Computed values

Calculations on gaseous MnS (name: manganese monosulfide) with CCSD(T)//ωB97X-D3(BJ) (remark: not checked against measurements; a ground state's spin is unsure) yield an adiabatic electron affinity (EA_a) of 1.89 eV and a vertical detachment energy of the anion of 1.97 eV. Calculations on gaseous Hf(vinyl)Cl2 (name: dichloro(vinyl)hafnium) with ωB97M-V//ωB97X-D3(BJ) (remark: not checked against measurements) yield an adiabatic electron affinity (EA_a) of 1.24 eV. With B2GP-PLYP-D3(BJ)//ωB97X-D3(BJ), we obtain for gaseous FeF2(CO)3 (name: tricarbonyldifluoroiron) (remark: not checked against measurements; a ground state's spin is unsure; spin-contaminated) an adiabatic electron affinity (EA_a) of 2.13 eV and a vertical detachment energy of the anion of 3.38 eV. Calculations on gaseous Al(NEtMe)3 (name: tris(ethylmethylamido)aluminium) with r2SCAN-D4//ωB97X-D3(BJ) (remark: not checked against measurements; the ion is at best metastable) yield an adiabatic electron affinity (EA_a) of 0.01 eV and a vertical detachment energy of the anion of 1.04 eV. Calculations on gaseous Rh(PMe3) (name: (trimethylphosphine)rhodium) with CCSD(T)//ωB97X-D3(BJ) (remark: not checked against measurements; more diffuse functions might bind the anion more; the ion is at best metastable) yield an adiabatic electron affinity (EA_a) of 0.58 eV and a vertical detachment energy of the anion of 0.66 eV. Calculations on gaseous AlCl(Me-amd) (name: chloro(N,N'-dimethylacetamidinato)aluminium) with ωB97M-V//ωB97X-D3(BJ) (remark: not checked against measurements) yield an adiabatic electron affinity (EA_a) of 1.03 eV. With ωB97M-V//ωB97X-D3(BJ), we obtain for gaseous InMe3(PMe3) (name: trimethyl(trimethylphosphine)indium) (remark: not checked against measurements; the ion is at best metastable; a dipole-bound anion wouldn't show in this basis) an adiabatic electron affinity (optimised anion fragmented but still loosely held together) of -0.25 eV. Calculations on gaseous In(NHtBu) (name: (tert-butylamido)indium) with ωB97M-V//ωB97X-D3(BJ) (remark: not checked against measurements) yield an adiabatic electron affinity (EA_a) of 0.06 eV. Calculations on gaseous MoO2Cl(AsH3) (name: (arsine)chlorodioxomolybdenum) with ωB97M-V//ωB97X-D3(BJ) (remark: not checked against measurements; a ground state's spin is unsure) yield an adiabatic electron affinity (EA_a) of 1.87 eV. With ωB97M-V//ωB97X-D3(BJ), we obtain for gaseous ZnEt(OEt) (name: ethoxo(ethyl)zinc) (remark: not checked against measurements; the ion is at best metastable) an adiabatic electron affinity (EA_a) of -0.13 eV and a vertical detachment energy of the anion of 0.76 eV. With PBE0-D3(BJ)//ωB97X-D3(BJ), we obtain for gaseous TeHCl (name: chlorohydridotellurium) (remark: this method's mean absolute error is over its lab check's limit) an adiabatic electron affinity (EA_a) of 1.74 eV. With ωB97M-V//ωB97X-D3(BJ), we obtain for gaseous SeO2F (name: fluorodioxoselenium) an adiabatic electron affinity (EA_a) of 4.41 eV. Calculations on gaseous Sn (name: tin atom) with ωB97M-V//ωB97X-D3(BJ) (remark: not checked against measurements; an atom's spin-orbit lowering may be too small) yield an adiabatic electron affinity (EA_a) of 1.11 eV. With ωB97M-V//ωB97X-D3(BJ), we obtain for gaseous PMePh (name: methyl(phenyl)phosphorus) (remark: not checked against measurements) an adiabatic electron affinity (EA_a) of 1.22 eV. Calculations on gaseous Ir(MeCp)(C2H4)2 (name: bis(ethylene)(methylcyclopentadienyl)iridium) with B2GP-PLYP-D3(BJ)//ωB97X-D3(BJ) (remark: not checked against measurements; the ion is at best metastable) yield an adiabatic electron affinity (EA_a) of -0.62 eV and a vertical detachment energy of the anion of 0.26 eV. Calculations on gaseous Cu(OAc)2 (name: bis(acetato)copper) with r2SCAN-D4//ωB97X-D3(BJ) (remark: not checked against measurements; the double hybrid and the other functionals disagree) yield an adiabatic electron affinity including structural rearrangement of the anion of 2.16 eV and a VDE of the rearranged anion of 3.54 eV.